Calculated properties

Rh₃Ni₂ (R3̄m, No. 166)
functional: GGA-PBEsol
density of states within about 0.2 eV of the Fermi level: 1.637 states/eV per atom
spin polarisation near the Fermi level: -23.93 %
largest spin moment on one atom: 0.611 μB

MgSiCo2 (Fm-3m)
functional: MS1
density of states within about 0.2 eV of the Fermi level: 0.402 states/eV per atom
mean Fermi velocity: 2.456 10⁵ m/s

Na2AgBiS4 (P-42c), P-4 order with 67% unlike pairs
functional: GGA-PBEsol
formation energy: -0.39 eV per atom

Pt₄Mg₃Al (I4/mmm, No. 139)
functional: SevenNet-0 (machine-learned potential)
shear modulus (Hill average): 31.42 GPa
Young's modulus (Hill average): 87.64 GPa
elastic constant C11: 175.8 GPa
elastic constant C12: 95.38 GPa
elastic constant C13: 141.9 GPa
elastic constant C33: 181.2 GPa

FeCo₄In₅ (P4/mmm, No. 123), +1.6% axial strain in the [110] direction
functional: GGA-PBEsol
lattice constant a: 3.084 Å
lattice constant c: 15.59 Å
density: 9.692 g/cm³
mean distance to the nearest neighbour: 2.661 Å
shortest distance from Fe to its first shell of neighbours: 2.726 Å
longest distance from Fe to its first shell of neighbours: 3.199 Å

Nb3C2 (Cmcm)
functional: optPBE-vdW
density of states within about 0.2 eV of the Fermi level: 0.403 states/eV per atom

PbCuAsS₄ (C2, No. 5)
functional: r²SCAN
formation energy: -0.25 eV per atom

RbAg₃Br₆ (Cmmm, No. 65)
functional: GGA-PBEsol
volume: 29.6 Å³ per atom